[GGA-PBEsol] Ag2InSn [No. 156], -0.8% biaxial strain in the (0001) plane (remark: doubtful): density of states within about 0.2 eV of the Fermi level = 0.371 states/eV per atom, energy relative to the unstrained cell = 1.057 meV/atom